Simulation summary

We ran HSEsol on a neutral sulfur vacancy in Hf4SeS in No. 187 (calculated in a cell of 24 atoms) and found that its N(E) within ~0.4 eV of EF is 0.403 states/eV per atom.